Calculated properties

1. TaZr₂Si₃C₆ [P3m1]: MS2 heat of formation 0.06 eV per atom